First-principles data

- gas-phase elimination of an atomic fluorine anion from AlHF⁻ to leave AlH: ωB97M-V//ωB97X-D3(BJ) (remark: not checked against measurements) fragmentation energy at 0 K 3.15 eV
- ClO2⁺ → O⁺ + ClO in the gas phase: ωB97M-V//ωB97X-D3(BJ) (remark: not checked against measurements) fragmentation energy at 0 K 5.67 eV
- the gas-phase dissociation WF(OH)⁺ → WF⁺ + OH: ωB97M-V//ωB97X-D3(BJ) (remark: not checked against measurements) fragmentation energy at 0 K 5.70 eV
- gas-phase dissociation SiH3(dmp)⁺ (rearranged) → SiH2(dmp) + H⁺, dmp: 3-dimethylaminopropyl: ωB97M-V//ωB97X-D3(BJ) (remark: not checked against measurements) fragmentation energy at 0 K 9.62 eV
- the gas-phase dissociation PhOMe⁻ (in loosely held pieces) → C7H7O (SMILES [CH2]Oc1ccccc1) + H⁻, parent molecule: anisole: ωB97M-V//ωB97X-D3(BJ) (remark: not checked against measurements; the ion is at best metastable) fragmentation energy at 0 K 2.93 eV
- gas-phase reaction CClBr⁻ → CBr⁻ + Cl: ωB97M-V//ωB97X-D3(BJ) (remark: not checked against measurements) fragmentation energy at 0 K 3.69 eV
- gas-phase dissociation P(NMe2)3⁺ → P(NMe2)2 + NMe2⁺: ωB97M-V//ωB97X-D3(BJ) (remark: not checked against measurements; a ground state's spin is unsure; the ion is taken intact, though it has a lower isomer) fragmentation energy at 0 K 5.00 eV
- reaction Fe(CO)4(NH3)⁺(g) → Fe(CO)3(NH3)⁺(g) + CO(g): ωB97M-V//ωB97X-D3(BJ) (remark: not checked against measurements; far from the other functionals; the double hybrid and the other functionals disagree; a ground state's spin is unsure) fragmentation energy at 0 K 0.61 eV
- the gas-phase dissociation GaMe2(NSi2H6)⁻ → GaMe2 + NSi2H6⁻: ωB97M-V//ωB97X-D3(BJ) (remark: not checked against measurements) fragmentation energy at 0 K 1.64 eV
- gas-phase elimination of an atomic bromine anion from SiBr2⁻ to leave SiBr: ωB97M-V//ωB97X-D3(BJ) (remark: not checked against measurements) fragmentation energy at 0 K 1.82 eV
- gas-phase elimination of an atomic hydrogen anion from ZnH(SiH3)⁻ to leave Zn(SiH3): ωB97M-V//ωB97X-D3(BJ) (remark: not checked against measurements) fragmentation energy at 0 K 2.53 eV
- gas-phase dissociation BMe(AsH3)⁻ → B(AsH3)⁻ (as loosely held pieces) + CH3: ωB97M-V//ωB97X-D3(BJ) (remark: not checked against measurements; the ion is at best metastable) fragmentation energy at 0 K 3.03 eV
- gas-phase elimination of an atomic chlorine anion from AsClBr⁻ to leave AsBr: ωB97M-V//ωB97X-D3(BJ) (remark: not checked against measurements; a ground state's spin is unsure) fragmentation energy at 0 K 1.40 eV
- gas-phase dissociation WO2Et2⁺ (rearranged) → WO2Et⁺ + C2H5: ωB97M-V//ωB97X-D3(BJ) (remark: not checked against measurements) fragmentation energy at 0 K 2.03 eV
- gas-phase dissociation Mo(CO)3(PMe3)⁻ → Mo(CO)2(PMe3)⁻ + CO: ωB97M-V//ωB97X-D3(BJ) (remark: not checked against measurements) fragmentation energy at 0 K 1.98 eV
- gas-phase reaction InBr3(C2H4)⁻ → InBr2(C2H4)⁻ + Br: ωB97M-V//ωB97X-D3(BJ) (remark: not checked against measurements) fragmentation energy at 0 K 2.14 eV
- gas-phase dissociation SiEt2Cl2⁻ → SiEt2Cl⁻ + Cl: ωB97M-V//ωB97X-D3(BJ) (remark: not checked against measurements; the ion is at best metastable) fragmentation energy at 0 K 3.23 eV
- gas-phase dissociation GeMe3(OCH2CF3)⁻ → GeMe2(OCH2CF3) + CH3⁻: ωB97M-V//ωB97X-D3(BJ) (remark: not checked against measurements; the ion is at best metastable; a dipole-bound anion wouldn't show in this basis) fragmentation energy at 0 K 2.65 eV
- gas-phase dissociation TiH(NHMe)3⁺ (rearranged) → Ti(NHMe)3 + H⁺: ωB97M-V//ωB97X-D3(BJ) (remark: not checked against measurements) fragmentation energy at 0 K 9.93 eV
- SiCl(OH)2⁺ → OH⁺ + SiCl(OH) (gas phase): ωB97M-V//ωB97X-D3(BJ) (remark: not checked against measurements) fragmentation energy at 0 K 9.21 eV
- the gas-phase dissociation P(O)H2⁻ → PH2 + O⁻: ωB97M-V//ωB97X-D3(BJ) (remark: not checked against measurements) fragmentation energy at 0 K 5.03 eV
- gas-phase dissociation SiH2(SMe2)⁺ → SiH(SMe2)⁺ + H: ωB97M-V//ωB97X-D3(BJ) (remark: not checked against measurements) fragmentation energy at 0 K 2.40 eV
- the gas-phase dissociation AlMe2(SMe)⁻ → AlMe2⁻ + SMe: ωB97M-V//ωB97X-D3(BJ) (remark: not checked against measurements) fragmentation energy at 0 K 3.11 eV
- gas-phase dissociation ScCp2⁻ → ScCp⁻ + Cp: ωB97M-V//ωB97X-D3(BJ) (remark: not checked against measurements; a ground state's spin is unsure; more diffuse functions might bind the anion more; the ion is at best metastable) fragmentation energy at 0 K 3.75 eV